[HSE06] MgHf2Ni4Al (11-20) surface [#164], 10.3 Å thick: calculated band gap = 0.0 eV